compound  symmetry  system  method  remark  result
YPdAs2  C2/m  neutral H interstitial, 32-atom cell, from the pure elements  TM  doubtful: it includes the strain energy of another functional's geometry  formation energy 0.38 eV
RbCaSb  P4/nmm, no. 129  (100)-oriented surface, 16.0-Å-thick slab  hybrid DFT (HSE06)  -  electron affinity 2.11 eV
FrInO₂  I4̄2d, no. 122  (110)-oriented surface, 20.2-Å-thick slab  hybrid DFT (HSE06)  doubtful: the cell may not be fully relaxed  electron affinity 2.49 eV
TiTe  P4/nmm, no. 129  2D sheet, thickness of 4 layers  DFT (r2SCAN)  -  work function φ 3.83 eV